First-principles data

Task: estimate the DFT-LDA result for TiMoSe2S2 (space group P-6m2) (2 + 2 superlattice).
Answer: density of states within about 0.4 eV of the Fermi level 0.298 states/eV per atom

Task: estimate the DFT (PBE) result for NbZrN$_2$ (space group P4/mmm).
Answer: density of states within about 0.4 eV of the Fermi level 0.450 states/eV per atom

Q: What does rVV10 give for PdPtTe$_4$ (space group P2/m)?
A: The density of states within about 0.4 eV of the Fermi level is 0.437 states/eV per atom.

Q: What does DFT (PBEsol) give for NiIr (space group Pmmm) (3 + 3 superlattice)?
A: The density of states within about 0.4 eV of the Fermi level is 1.438 states/eV per atom, the spin polarisation near the Fermi level is -17.16 % and the largest spin moment on one atom is 0.392 μB.

Task: estimate the DFT-LDA result for EuCd2Sb2 (space group P-3m1).
Answer: density of states within about 0.4 eV of the Fermi level 0.550 states/eV per atom, spin polarisation near the Fermi level 74.15 % and largest spin moment on one atom 6.790 μB

Q: What does r2SCAN meta-GGA give for PtCoFe (space group I4mm)?
A: The density of states within about 0.4 eV of the Fermi level is 0.714 states/eV per atom, the spin polarisation near the Fermi level is -60.35 % and the largest spin moment on one atom is 3.047 μB.

Task: estimate the WC result for Cu$_3$PtNiCo (space group P3m1) (superlattice period 1 + 1).
Answer: density of states within about 0.4 eV of the Fermi level 0.730 states/eV per atom, spin polarisation near the Fermi level -52.30 % and largest spin moment on one atom 1.770 μB

Q: What does DFT (PBE) give for GaAlNb$_4$C$_2$ (space group P$\bar{6}$m2) (superlattice period 1 + 1)?
A: The density of states within about 0.4 eV of the Fermi level is 0.401 states/eV per atom.

Task: estimate the LDA (VWN) result for Pt$_3$Sb (space group I4/mmm).
Answer: density of states within about 0.4 eV of the Fermi level 0.347 states/eV per atom

Task: estimate the r2SCAN meta-GGA result for Ti₂MoWSe₈ (space group P6̄m2) (2:2 superlattice).
Answer: density of states within about 0.4 eV of the Fermi level 0.282 states/eV per atom

Q: What does DFT-LDA give for CuRu$_2$ (space group P$\bar{3}$m1)?
A: The density of states within about 0.4 eV of the Fermi level is 1.025 states/eV per atom.

Task: estimate the PW91 result for WZrN$_2$ (space group P$\bar{6}$m2).
Answer: density of states within about 0.4 eV of the Fermi level 0.405 states/eV per atom

Task: estimate the DFT (PBEsol) result for Ta2Nb2AsP3 (space group Pm) (2 + 2 superlattice).
Answer: density of states within about 0.4 eV of the Fermi level 0.237 states/eV per atom

Q: What does BLYP give for TlYAuAgO$_4$ (space group P$\bar{6}$m2) (superlattice period 2 + 2) (remark: doubtful)?
A: The density of states within about 0.4 eV of the Fermi level is 0.097 states/eV per atom.

Task: estimate the SCAN result for ordered AlAs$_{0.5}$P$_{0.5}$ (space group Pmmm) (superlattice period 3 + 3).
Answer: density of states within about 0.4 eV of the Fermi level 0.288 states/eV per atom

Task: estimate the DFT (PBEsol) result for WTaN (space group P3m1) (superlattice period 3 + 3).
Answer: density of states within about 0.4 eV of the Fermi level 0.497 states/eV per atom

Task: estimate the DFT (PBE) result for Cu$_2$PtNiCo$_4$ (space group P2/m) (superlattice period 2 + 2).
Answer: density of states within about 0.4 eV of the Fermi level 1.176 states/eV per atom, spin polarisation near the Fermi level -66.34 % and largest spin moment on one atom 1.810 μB

Task: estimate the r2SCAN meta-GGA result for orthorhombic PdSi.
Answer: density of states within about 0.4 eV of the Fermi level 0.240 states/eV per atom

Q: What does SCAN give for BiBa$_4$Sb (space group P4/mmm) (superlattice period 2 + 2)?
A: The density of states within about 0.4 eV of the Fermi level is 0.534 states/eV per atom.

Task: estimate the WC result for BaNi2AsP (space group Cmmm) (1 + 1 superlattice).
Answer: density of states within about 0.4 eV of the Fermi level 0.693 states/eV per atom

Q: What does optB86b-vdW give for C1b CoMnSb?
A: The density of states within about 0.4 eV of the Fermi level is 0.641 states/eV per atom, the spin polarisation near the Fermi level is 68.58 % and the largest spin moment on one atom is 3.154 μB.

Task: estimate the revPBE result for W3Mo (space group P2/m).
Answer: density of states within about 0.4 eV of the Fermi level 0.510 states/eV per atom

Task: estimate the DFT (PBE) result for Co$_3$SiGe (space group P3m1) (superlattice period 2 + 2).
Answer: density of states within about 0.4 eV of the Fermi level 1.002 states/eV per atom, spin polarisation near the Fermi level -32.89 % and largest spin moment on one atom 0.834 μB

Q: What does DFT (PBE) give for PdCo (space group R$\bar{3}$m) (superlattice period 1 + 1)?
A: The density of states within about 0.4 eV of the Fermi level is 1.229 states/eV per atom, the spin polarisation near the Fermi level is -73.21 %, the largest spin moment on one atom is 1.919 μB, the Drude plasma energy (mean over directions) is 6.454 eV, the Drude plasma energy (in the basal plane) is 6.668 eV and the Drude plasma energy (along c) is 6.004 eV.
As measured, PdCo (phase not stated) has an ordered moment of 2 μB (for Co, neutron diffraction).